{"formula": "clean GaAs(001)-β2(2×4)", "case": "reaction Sb(CH3)3(g) → Sb(CH3)2* + CH3* (dissociative adsorption) at the two atoms of one dimer (bare As and bare As), the dimer is a top one, 2.55 nm² cell", "xc": "r²SCAN+rVV10", "d(Sb–As) at the TS (bond formed) [Å]": 2.65, "d(C–As) at the TS (bond formed) [Å]": 2.84, "d(Sb–C) at the TS (bond cleaved) [Å]": 2.87, "minimum possible magnitude of the imaginary frequency at the saddle point [cm⁻¹]": 207}
{"formula": "adsorbate-free InAs(001)-β2(2×4)", "case": "reaction Sb(CH3)3(g) → Sb(CH3)2* + CH3* (dissociative adsorption) at the two atoms of one dimer (bare As and bare As), top-layer dimer, 2.96 nm² cell", "xc": "r²SCAN+rVV10", "remark": "the saddle covers only part of the step", "d(Sb–As) at the TS (bond formed) [Å]": 3.97, "d(C–As) at the TS (bond formed) [Å]": 2.43, "d(Sb–C) at the TS (bond cleaved) [Å]": 2.60, "minimum possible magnitude of the imaginary frequency at the saddle point [cm⁻¹]": 283}